Computed values

Within r2SCAN, LiNbO3-type ZnSnO3 (R3c) is found to have a heat of formation of -1.77 eV atom⁻¹.
Within PBE+rVV10L, CuIn₂Te₄ (I4̄, tetragonal) (remark: doubtful: it includes the strain energy of another functional's geometry) is found to have a heat of formation of -0.18 eV atom⁻¹.
Zr₂Si₃C₃Sn₂ (P3m1, trigonal) was studied in PET-MAD-S 1.6 (machine-learned potential) (remark: doubtful: it includes the strain energy of another functional's geometry), where its heat of formation equals 0.29 eV atom⁻¹.
Within PBE, ordered Hf₀.₂₅Zr₀.₇₅Se₂ (Amm2, orthorhombic) (remark: doubtful: it includes the strain energy of another functional's geometry) is found to have a heat of formation of -1.09 eV atom⁻¹.
TiPt2Se6 (P-3m1) was studied in PBEsol (remark: doubtful: it includes the strain energy of another functional's geometry), where its heat of formation equals -0.63 eV atom⁻¹.
Ta₂NbPO₁₀ (Pmm2, orthorhombic) was studied in PBEsol, where its heat of formation equals -2.40 eV atom⁻¹.
ordered Al₀.₅In₀.₅N (R3m, rhombohedral) was studied in PBEsol, where its heat of formation equals -0.65 eV atom⁻¹.
Within PBEsol, K₄HF₃ (P4/mmm, tetragonal) is found to have a heat of formation of -2.09 eV atom⁻¹.